Computed values

ThRuSi3 (space group I4mm)
functional: PBEsol+SOC
phonon-limited resistivity at 300 K: 30.0 μΩ cm

NiAs-type aluminum phosphide (space group P6_3/mmc, #194)
functional: DFT-r2SCAN
phonon-limited resistivity at 300 K: 35.0 μΩ cm

Hf4AlSnC2 (space group P-6m2, #187)
functional: DFT-r2SCAN
phonon-limited resistivity at 300 K: 17.0 μΩ cm

CaZrNi2As2 (space group P6_3/mmc, #194)
functional: DFT-r2SCAN
phonon-limited resistivity at 300 K: 36.0 μΩ cm

BaAuZn2Ge (space group I4mm)
functional: PBEsol+SOC
phonon-limited resistivity at 300 K: 21.0 μΩ cm

Mg2AgAu4Zn (space group P4/mmm, #123)
functional: DFT-r2SCAN
phonon-limited resistivity at 300 K: 7.0 μΩ cm

Pd2CuZn3 (space group P4/mmm)
functional: DFT-r2SCAN
phonon-limited resistivity at 300 K: 5.9 μΩ cm

Sc2Zn5Al (space group Amm2, #38)
functional: DFT-r2SCAN
phonon-limited resistivity at 300 K: 22.0 μΩ cm

NdRhSi3 (space group I4mm, #107)
functional: DFT-r2SCAN
phonon-limited resistivity at 300 K: 30.0 μΩ cm

BaZnSi (space group P6_3/mmc, #194)
functional: DFT-r2SCAN
phonon-limited resistivity at 300 K: 60.0 μΩ cm

BaNiGe (space group Pnma, #62)
functional: DFT-r2SCAN
phonon-limited resistivity at 300 K: 130.0 μΩ cm

In3Se2 (space group R-3m)
functional: DFT-r2SCAN
phonon-limited resistivity at 300 K: 43.0 μΩ cm

NbNiP2 (space group Pnma, #62)
functional: DFT-r2SCAN
phonon-limited resistivity at 300 K: 39.0 μΩ cm

layered double perovskite BaLaCo2O6
functional: DFT-PBEsol
phonon-limited resistivity at 300 K: 39.0 μΩ cm

cubic Laves phase TaCr2
functional: PBEsol+SOC
phonon-limited resistivity at 300 K: 52.0 μΩ cm

FeIr3 (space group Pm-3m)
functional: DFT-PBEsol
phonon-limited resistivity at 300 K: 20.0 μΩ cm

FeCo4Ni4 (space group I4/mmm)
functional: DFT-PBEsol
phonon-limited resistivity at 300 K: 2.2 μΩ cm

YNiGe2 (space group Cmcm, #63)
functional: DFT-r2SCAN
phonon-limited resistivity at 300 K: 26.0 μΩ cm

Ta4NbRh (space group Cmmm, #65)
functional: PBEsol+SOC
phonon-limited resistivity at 300 K: 13.0 μΩ cm

KC8 (space group Fddd)
functional: DFT-r2SCAN
phonon-limited resistivity at 300 K: 11.0 μΩ cm
experiment: resistivity = 9.09 μΩ cm (in the basal plane, 300 K, stage 1)

Sc3RhAl3Si2 (space group P-62m)
functional: DFT-r2SCAN
phonon-limited resistivity at 300 K: 41.0 μΩ cm

ThCoGa (space group P-62m)
functional: PBEsol+SOC
phonon-limited resistivity at 300 K: 52.0 μΩ cm

Eu4Ir (space group I41/amd)
functional: DFT-PBEsol
phonon-limited resistivity at 300 K: 76.0 μΩ cm